Computed values

Calculations on CdZn2STe2 (I-4m2) with PET-OMAD-S (machine-learned potential) yield a G_Hill of 19.09 GPa, an E_VRH of 51.07 GPa, an elastic stiffness constant C11 of 86.77 GPa, an elastic stiffness constant C12 of 26.43 GPa, an elastic stiffness constant C13 of 43.44 GPa and an elastic stiffness constant C33 of 70.93 GPa.
With PBEsol, we obtain for ordered La2TiN2Te0.5S1.5 (Amm2) (remark: doubtful: the gap is so narrow that the bands may be inverted) an electron band mass of 0.21 m₀.
Calculations on Sn incorporated on the Bi sublattice in scandium bismuth sulfide Sc4BiS2 (P21/m) (1-in-4 replacement) with r2SCAN yield a DOS within ~0.4 eV of EF of 0.571 states/eV per atom.
With r2SCAN+D3(BJ), we obtain for Re2VSe5Te (Cm) an E_form of -0.4 eV atom⁻¹.